We ran r²SCAN on Co<sub>4</sub>PdNi(010) surface in Amm2 (3.8 Å thick) and found that its total magnetic moment per atom is 1.55 μB per atom.

When a slab cut parallel to the (100) plane of ZrMnPt<sub>2</sub> (thickness: approx. 8 Å) is calculated with r²SCAN, the total magnetic moment per atom is 1.07 μB per atom.

We ran HSE on MnCo<sub>8</sub> in I4/mmm and found that its total magnetic moment per atom is 2.05 μB per atom.

When V<sub>4</sub>FeS<sub>4</sub> in I4/m is calculated with GGA-PBEsol, the total magnetic moment per atom is 0.21 μB per atom.

We ran MGGAC on LaNiFeAl<sub>2</sub> in P4/nmm and found that its total magnetic moment per atom is 0.41 μB per atom.

We ran r²SCAN on a slab cut parallel to the (001) plane of Fe<sub>2</sub>Ir<sub>5</sub>Ni<sub>2</sub> (ca. 11 Å thick, in the ordered crystal's own setting) (remark: not the ground state) and found that its total magnetic moment per atom is 0.78 μB per atom.

When RuCo<sub>4</sub>Ni in Amm2 is calculated with WC, the total magnetic moment per atom is 1.12 μB per atom.

When the (11-20) surface of MnPdS2 in R-3m (9.3 Å film) is calculated with GGA-PBEsol, the total magnetic moment per atom is 0.51 μB per atom.

We ran GGA-PBEsol on FeCo<sub>5</sub>(010) surface in Cmmm (10.5 Å thick) and found that its total magnetic moment per atom is 1.81 μB per atom.

When FePdNi in I4mm is calculated with r²SCAN, the total magnetic moment per atom is 1.35 μB per atom.

We ran rVV10 on a two-dimensional crystal of Cu<sub>2</sub>MoCl<sub>6</sub> in R3 (2-layer) and found that its total magnetic moment per atom is 0.22 μB per atom.

We ran GGA-PBEsol on the (110) surface of Co5Pd in P4/mmm (5.4 Å film) and found that its total magnetic moment per atom is 1.55 μB per atom.

When a slab cut parallel to the (100) plane of HfNb<sub>2</sub>Si<sub>2</sub> (ca. 10 Å thick, in the ordered crystal's own setting, outermost Nb sites occupied by Ti) is calculated with vdW-DF-cx, the total magnetic moment per atom is 0.05 μB per atom.

We ran r²SCAN on Co<sub>3</sub>Si(100) surface in I4/mmm (5.3 Å thick) and found that its total magnetic moment per atom is 1.17 μB per atom.

We ran HSE12s on CoPtCuAl<sub>5</sub> in P4mm and found that its total magnetic moment per atom is 0.17 μB per atom.

When Mn<sub>5</sub>FePt<sub>2</sub>Ni<sub>8</sub> in P-1 is calculated with r²SCAN, the total magnetic moment per atom is 1.79 μB per atom.